Simulation summary

crystal; symmetry; case; functional; result
orthorhombic Mg5ZrTa3; Imm2, orthorhombic; -; PBEsol; "longitudinal speed of sound in a polycrystal 4.486 km/s; transverse speed of sound in a polycrystal 2.642 km/s; elastic Debye temperature 320.5 K"
orthorhombic LaIrAl; Pnma, orthorhombic; neutral Ir monovacancy, 24-atom cell, from the pure elements; r2SCAN; defect formation energy 2.19 eV
monoclinic TaSnSSe3; Pm, monoclinic; isolated sheet, 2 layers; r2SCAN+D3(BJ); cleavage energy 0.36 J/m²
monoclinic MgGa2Te4; C2, monoclinic; -; PBEsol; mean electron mass 0.33 electron masses
hexagonal HfZr2TaN4; P-6m2, hexagonal; neutral antisite Hf on the Ta sublattice, 32-atom cell; PBEsol; density of states within about 0.4 eV of the Fermi level 0.309 states/eV per atom
monoclinic Ca2Mg10AlGa3; C2, monoclinic; -; PBEsol; density of states within about 0.4 eV of the Fermi level 0.388 states/eV per atom
monoclinic Pt4SSe5Te2; Pm, monoclinic; -; r2SCAN+D3(BJ); "lattice constant a 6.569 Å; lattice constant b 3.788 Å; lattice constant c 10.33 Å"
scandium oxychloride (ScOCl); -; Br atom occupying a Cl lattice site in a sheet, 1 in 8; PET-OMat-S+D3(BJ) (machine-learned potential); substitution energy 0.53 eV